First-principles data

Crystal, Space group, Method, Zr 4d projected DOS at the Fermi level (states/eV per Zr atom), Pd 4d projected DOS at the Fermi level (states/eV per Pd atom), Zn 3d projected DOS at the Fermi level (states/eV per Zn atom)
ZnPdZr, P63/mmc, r2SCAN, 1.15, 0.23, 0.009